DFT results

HSE06 on r²SCAN geometries gives Zr_i at the core of the vacancy-type Frank partial dislocation in silicon (space group Fd-3m) (Burgers vector 1/3⟨111⟩, line along ⟨110⟩, fault plane (111), core structure: 5/7 ring, with every atom fourfold, one defect per 15.4 Å of line) (remark: not checked against measurements) a thermodynamically stable defect charge state at the core, midgap Fermi level of 0.00 e, a most stable charge state in the bulk with the Fermi level at mid-gap of 1 e, a (+1/0) transition level above the bulk valence band maximum for the defect at the dislocation core of 0.35 eV, a +3/+2 charge-state transition energy in the bulk crystal, away from the dislocation, referenced to the bulk valence band edge of 0.01 eV, a +2/+1 charge-state transition energy in the bulk crystal, away from the dislocation, referenced to the bulk valence band edge of 0.16 eV and a +1/0 charge-state transition energy in the bulk crystal, away from the dislocation, referenced to the bulk valence band edge of 0.95 eV.

HSE06 on r²SCAN geometries gives Si_As at the As core of the perfect 60° dislocation in gallium arsenide (space group F-43m) (Burgers vector 1/2⟨110⟩, line along ⟨110⟩, glide plane (111), core structure: glide set, with a 5/7 ring and a single period, one defect per 16.0 Å of line) (remark: not checked against measurements) a thermodynamically stable defect charge state at the core, midgap Fermi level of 1 e and a most stable charge state in the bulk with the Fermi level at mid-gap of -1 e.

PBEsol on r²SCAN geometries predicts that Sn_i in Si-rich a-SiN:H with 13 at.% H (EF = Eg/2 above the VBM) (remark: not checked against measurements; the glass is a bond-switching model; no lower charge was tried) has a thermodynamically stable charge state of 0.00 e.

HSE06 on r²SCAN geometries gives an extra Co atom in amorphous ZnSnO3 (Fermi level at mid-gap) (remark: not checked against measurements; a learned potential made the glass; charge or spin leaves the guest in some cells; an electronic state is unsure; this method may prefer other sites) a thermodynamically stable charge state of 2 e.

DD-PBE0 on r²SCAN geometries gives a single interstitial La atom in a-GeO2 (EF = Eg/2 above the VBM) (remark: not checked against measurements; a learned potential made the glass) a thermodynamically stable charge state of 3 e.

DD-PBE0 on r²SCAN geometries predicts that a single interstitial Ta atom in a-InGaZnO4 (EF = Eg/2 above the VBM) (remark: not checked against measurements; a learned potential made the glass; the cell was lower at charge +4, which isn't counted) has a thermodynamically stable charge state of 5 e.

DD-PBE0 on r²SCAN geometries gives an extra W atom in amorphous Si2N2O (Fermi level at mid-gap) (remark: not checked against measurements; a learned potential made the glass; no lower charge was tried; the guest binds to a flaw of the glass in some cells) a thermodynamically stable charge state of 0.00 e.

HSE06 on r²SCAN geometries predicts that Al_In at the In core of the 30° Shockley partial dislocation in indium phosphide (space group F-43m) (Burgers vector 1/6⟨112⟩, line along ⟨110⟩, glide plane (111), core structure: glide set, with its core atoms paired along the line, one defect per 16.7 Å of line) (remark: not checked against measurements) has an equilibrium charge state q at the dislocation core for EF = E_VBM + 65% of Eg of 0.00 e and an equilibrium charge state q in the bulk for EF = E_VBM + 65% of Eg of 0.00 e.

HSE06 on r²SCAN geometries gives Co_Ga at a c-type screw threading dislocation in gallium nitride (space group P63mc) (b = [0001], line direction [0001], lowest-energy core found, one defect every 10.4 Å along the line) (remark: not checked against measurements) a thermodynamically stable defect charge state at the core, midgap Fermi level of 0.00 e, a most stable charge state in the bulk with the Fermi level at mid-gap of -1 e, a (+1/0) transition level above the bulk valence band maximum for the defect at the dislocation core of 1.54 eV, a (0/-1) transition level above the bulk valence band maximum for the defect at the dislocation core of 2.46 eV, a +1/0 charge-state transition energy in the bulk crystal, away from the dislocation, referenced to the bulk valence band edge of 0.08 eV and a 0/-1 charge-state transition energy in the bulk crystal, away from the dislocation, referenced to the bulk valence band edge of 1.48 eV.

HSE06 on r²SCAN geometries gives Ge_B at the As core of the 30° Shockley partial dislocation in boron arsenide (space group F-43m) (Burgers vector 1/6⟨112⟩, line along ⟨110⟩, glide plane (111), core structure: glide set, with its core atoms paired along the line, one defect per 13.5 Å of line) (remark: not checked against measurements) a thermodynamically stable defect charge state at the core, midgap Fermi level of -1 e and a most stable charge state in the bulk with the Fermi level at mid-gap of 1 e.

r²SCAN+rVV10 on r²SCAN geometries gives a single added Ni atom in borophosphosilicate glass of composition B:P:Si = 3:2:14 (EF = Eg/2 above the VBM) (remark: not checked against measurements; the glass is a bond-switching model) a thermodynamically stable charge state of 1 e.

PBEsol on r²SCAN geometries gives a single interstitial Sn atom in a-Si4O5N2 (EF = Eg/2 above the VBM) (remark: not checked against measurements; a learned potential made the glass; no lower charge was tried) a thermodynamically stable charge state of 0.00 e.

HSE06 on r²SCAN geometries predicts that an extra Au atom in amorphous La2O3 (Fermi level at mid-gap) (remark: not checked against measurements; a learned potential made the glass) has a thermodynamically stable charge state of 1 e.

DD-PBE0 on r²SCAN geometries gives a single Ge impurity in phosphosilicate glass at 1 P : 8 Si (EF = Eg/2 above the VBM) (remark: not checked against measurements; the glass is a bond-switching model; no lower charge was tried) a thermodynamically stable charge state of 2 e.

PBEsol on r²SCAN geometries gives an extra Y atom in silicon-rich hydrogenated amorphous silicon nitride (SiN:H) with 13% H (Fermi level at mid-gap) (remark: not checked against measurements; the glass is a bond-switching model) a thermodynamically stable charge state of 1 e.

PBEsol on r²SCAN geometries gives a single interstitial Ca atom in a-Al3O3N (EF = Eg/2 above the VBM) (remark: not checked against measurements; a learned potential made the glass) a thermodynamically stable charge state of 2 e.

HSE06 on r²SCAN geometries predicts that an added Ge atom in hydrogenated amorphous silicon carbide with 42% H (SiC:H) (EF = Eg/2 above the VBM) (remark: not checked against measurements; the glass is a bond-switching model; no lower charge was tried) has a thermodynamically stable charge state of 0.00 e.

HSE06 on r²SCAN geometries predicts that a single interstitial Al atom in a-GeSe (EF = Eg/2 above the VBM) (remark: not checked against measurements; a learned potential made the glass) has a thermodynamically stable charge state of 1 e.

r2SCAN meta-GGA gives an interstitial Sc solute atom in hydrogen-containing amorphous silicon nitride (SiN:H, 20% H) (EF = Eg/2 above the VBM) (remark: not checked against measurements; the glass is a bond-switching model; the guest binds to a flaw of the glass in some cells) a thermodynamically stable charge state of 1 e.

HSE06 on r²SCAN geometries predicts that arsenic replacing germanium at the Shockley partial of 90° character in germanium (space group Fd-3m) (Burgers vector 1/6⟨112⟩, line along ⟨110⟩, glide plane (111), core structure: glide set, with the single-period reconstruction, one defect per 16.1 Å of line) (remark: not checked against measurements; an electronic state is unsure) has a thermodynamically stable defect charge state at the core, midgap Fermi level of -1 e, a most stable charge state in the bulk with the Fermi level at mid-gap of 1 e and a (+1/-1) transition level above the bulk valence band maximum for the defect at the dislocation core of 0.28 eV.

PBEsol on r²SCAN geometries predicts that a single interstitial Ti atom in a-SiO2 (EF = Eg/2 above the VBM) (remark: not checked against measurements; a learned potential made the glass) has a thermodynamically stable charge state of 1 e.

r²SCAN+rVV10 on r²SCAN geometries predicts that a single interstitial Ru atom in a-ZrSiO4 (EF = Eg/2 above the VBM) (remark: not checked against measurements; a learned potential made the glass) has a thermodynamically stable charge state of 1 e.

PBEsol on r²SCAN geometries gives a single interstitial K atom in a-HfSiO4 (EF = Eg/2 above the VBM) (remark: not checked against measurements; a learned potential made the glass) a thermodynamically stable charge state of 1 e.

r²SCAN+rVV10 on r²SCAN geometries predicts that an extra Pt atom in amorphous Al2O3 (Fermi level at mid-gap) (remark: not checked against measurements; a learned potential made the glass) has a thermodynamically stable charge state of 0.00 e.

HSE06 on r²SCAN geometries predicts that a single interstitial Rh atom in a-MgAl2O4 (EF = Eg/2 above the VBM) (remark: not checked against measurements; a learned potential made the glass) has a thermodynamically stable charge state of 1 e.

r²SCAN+rVV10 on r²SCAN geometries predicts that an extra Mo atom in amorphous MgAl2O4 (Fermi level at mid-gap) (remark: not checked against measurements; a learned potential made the glass; a higher charge may be more stable) has a thermodynamically stable charge state of 3 e.

PBEsol on r²SCAN geometries predicts that a single interstitial Ta atom in a-In2O3 (EF = Eg/2 above the VBM) (remark: not checked against measurements; a learned potential made the glass; the cell was lower at charge +3 and +4, which isn't counted) has a thermodynamically stable charge state of 5 e.

r²SCAN+rVV10 on r²SCAN geometries predicts that an interstitial Be atom in fluorinated silicate glass (SiOF) containing 7% F (EF = Eg/2 above the VBM) (remark: not checked against measurements; the glass is a bond-switching model; no lower charge was tried) has a thermodynamically stable charge state of 0.00 e.

HSE06 on r²SCAN geometries gives As_Ga at the Ga core of the perfect 60° dislocation in gallium phosphide (space group F-43m) (Burgers vector 1/2⟨110⟩, line along ⟨110⟩, glide plane (111), core structure: glide set, with a 5/7 ring and a single period, one defect per 15.4 Å of line) (remark: not checked against measurements) a thermodynamically stable defect charge state at the core, midgap Fermi level of 0.00 e, a most stable charge state in the bulk with the Fermi level at mid-gap of 1 e, a +2/+1 charge-state transition energy in the bulk crystal, away from the dislocation, referenced to the bulk valence band edge of 0.80 eV, a +1/0 charge-state transition energy in the bulk crystal, away from the dislocation, referenced to the bulk valence band edge of 1.19 eV and a 0/-1 charge-state transition energy in the bulk crystal, away from the dislocation, referenced to the bulk valence band edge of 2.19 eV.

HSE06 on r²SCAN geometries gives Ge_C at the 60° perfect dislocation in carbon (space group Fd-3m) (Burgers vector 1/2⟨110⟩, line along ⟨110⟩, glide plane (111), core structure: glide set, with a 5/7 ring and its core atoms paired along the line, one defect per 10.1 Å of line) (remark: not checked against measurements) a thermodynamically stable defect charge state at the core, midgap Fermi level of 0.00 e, a most stable charge state in the bulk with the Fermi level at mid-gap of 0.00 e and a (0/-1) transition level above the bulk valence band maximum for the defect at the dislocation core of 3.50 eV.

HSE06 on r²SCAN geometries predicts that amorphous SiOCN with 11% H and one added Ag atom (EF = Eg/2 above the VBM) (remark: not checked against measurements; the glass is a bond-switching model) has a thermodynamically stable charge state of 1 e.

HSE06 on r²SCAN geometries predicts that one excess Nb atom in hydrogenated a-SiCN at 39 at.% H (EF = Eg/2 above the VBM) (remark: not checked against measurements; the glass is a bond-switching model; no lower charge was tried) has a thermodynamically stable charge state of 0.00 e.